a-InGaO (In:Ga = 2:1), O atom (neighbours Ga at 1.87 Å (which has 4 O), Ga at 1.88 Å (4 O), In at 2.15 Å (5 O); 1.97 Å from the defect) at an O vacancy (charge 0; the missing O was bonded to 3 In and 1 Ga; nearest metals In at 1.7 Å, In at 2.0 Å, Ga at 2.2 Å, In at 2.7 Å and Ga at 3.3 Å)
functional: HSE06 on r2SCAN geometries
remark: such values missed their lab check; a learned potential made the glass; includes a lasting rearrangement of the glass
¹⁷O quadrupole coupling constant (C_Q): 5.54 MHz
η_Q: 0.25

wurtzite GaN with Zn on 8.33% of the cation sites and Ta on 4.17% of the cation sites, stress-free, one quasi-random Ga42Zn4Ta2N48 cell
functional: HSE06
remark: not checked against measurements
longitudinal acoustic velocity along c (open circuit): 7.68 km/s